First-principles data

- Ca26CdC27Se9 (space group P3m1): B3LYP calculated band gap 2.35 eV
- VS2 (space group P1): r²SCAN+U+rVV10 density 3.41 g/cm³, density of states at the Fermi energy 0.14 per eV per atom
- Hf3BN (space group R-3m), (10-17) surface: DFT-r2SCAN surface energy per unit area 2.18 J/m²
- Ni3CuAl4 (space group Im-3m): DFT-r2SCAN modulus of elasticity in shear 80 GPa, E 207 GPa
- CsCuMoS4 (space group I-4): DFT-HSE06 calculated lowest direct bandgap 2.56 eV, bandgap calculated with spin–orbit coupling (SOC) 2.16 eV
- Sc6WN8 (space group Fmm2): DFT-r2SCAN magnetic moment per atom 0.00 μB/atom
- Na2Mo2O7 (space group C2/m): DFT-r2SCAN magnetic moment per atom 0.00 μB/atom
- CuZnSc2AlO6 (space group P2/m): DFT-HSE06 calculated band gap 3.57 eV
- CsFeSi2O6 (space group P1): r²SCAN+U largest local moment 3.84 μ_B, μ_0M_s 0.00 T, energy by which FM order is favored over the best competing order -31.3 meV per magnetic atom
- KYTe2 (space group R-3m): DFT-HSE06 calculated lowest direct bandgap 3.02 eV, bandgap calculated with spin–orbit coupling (SOC) 1.66 eV
- Tl6Ti5Nb7O30 (space group Cm), (100) face, slab: large: DFT-r2SCAN r²SCAN adsorption energy of CO -0.12 eV
- VTc2Sb (space group Fm-3m), (100) face: r²SCAN+rVV10 electron work function 4.58 eV
- Ba2Au12Ge7 (space group P-3): DFT-r2SCAN density 12.11 g/cm³, formation energy ΔEcp relative to the most competing phases 62 meV/atom, cohesive energy of the solid 3.67 eV atom⁻¹, density of states at the Fermi energy 0.31 per eV per atom
- PtW2N3 (space group P-6m2), (10-10) face: DFT-r2SCAN surface energy per unit area 2.55 J/m²
- WIr7 (space group Fm-3m): DFT-r2SCAN modulus of elasticity in shear 243 GPa, E 600 GPa
- NbCoSn half-Heusler, H interstitial defect: DFT-r2SCAN (remark: in a cell of 12 atoms, may include the filling of a band) binding energy Eb of one inserted H atom -1.03 eV